Computed values

With r²SCAN on HSE06 geometries, we obtain for Ga on Al's site next to Li on Al's site in wurtzite AlN (P63mc) (charge +1, spin 3/2, about Cs symmetry, nucleus: Al with 4 N at 1.87 to 1.89 Å, 1.89 Å from the atom with the most spin, mean of 2 alike) a quadrupole coupling eQVzz/h of ²⁷Al of 3.46 MHz and a net spin on the atom (in its Voronoi cell) of -0.004 electrons.
With PBEsol on HSE06 geometries, we obtain for Cl at the O position complexed with Ga at the Al position in alpha-aluminium oxide (R-3c, No. 167) (charge +2, spin 1/2, about C1 symmetry, nucleus: Al with 5 O at 1.77 to 2.04 Å and 1 Cl at 2.27 Å, 2.01 Å from the atom with the most spin) a quadrupole coupling eQVzz/h of ²⁷Al of 7.00 MHz and a net spin on the atom (in its Voronoi cell) of -0.003 electrons.